Calculated properties

Zn on Hf's site near the interface of amorphous HfO2 on amorphous InGa3Zn2O8, 2.5 Å into the amorphous HfO2 from interface 2, at a site bonded to 6 O by TASK (remark: one site in one model; one charge is only metastable; the glass itself may hold the carrier; includes a wider rearrangement of the stack; involves a charge at which the stack's own anions bond to each other; not converged with the cell's size; the same calculation in HSE06 missed its lab check) -> E(+1/0) − EV, with EV of amorphous InGa3Zn2O8 -0.22 eV
N on O's site near the interface of amorphous Al2O3 on amorphous InGa3Zn2O8, 0.7 Å into the amorphous Al2O3 from interface 1, at a site bonded to 3 Al by DFT (r2SCAN) (remark: one site in one model; the glass itself may hold the carrier; the same calculation in HSE06 missed its lab check) -> E(0/-1) − EV, with EV of amorphous InGa3Zn2O8 1.32 eV